Computed values

Task: estimate the GGA-PBEsol result for Ba4SO3 (No. 215).
Answer: G_VRH 5.09 GPa, E_VRH 14.74 GPa, elastic modulus C11 51.99 GPa, elastic modulus C12 43.85 GPa and elastic modulus C44 5.91 GPa